- Li4HfS4 in I-42m: HSE12s mean electron mass 0.67 m_e
- LiAgTe in Cmme: DFT-PBEsol (remark: without LO-TO splitting) top optical phonon 341 cm-1
- BaSrNi2Si2 in P4mm: DFT-PBEsol elastic constant C33 26.23 GPa, elastic constant C44 12.71 GPa, Drude plasma energy (mean over directions) 3.794 eV, Drude plasma energy (in the basal plane) 4.316 eV, Drude plasma energy (along c) 2.435 eV, resistivity times mean free path, ρλ (mean over directions) 16.27 10⁻¹⁶ Ω m²
- CuCNTe in R3m: DFT-r2SCAN energy of formation 0.30 eV/atom
- ScLiSTe in R-3m: DFT (LDA) mean electron mass 1.86 m_e
- Hf2V3Pt in R-3m, +1.5% uniaxial strain along [0001], other dimensions held: DFT-r2SCAN mean distance to the nearest neighbour 2.708 Å, shortest distance from Hf to its first shell of neighbours 2.985 Å, longest distance from Hf to its first shell of neighbours 3.325 Å
- Ba8PdPtP2 in C2/m: DFT-PBEsol bulk modulus 14 GPa
- In3GaP2As2 in Amm2, +1.12% shear strain between [100] and [010]: evGW@r2SCAN computed smallest direct gap 0.859 eV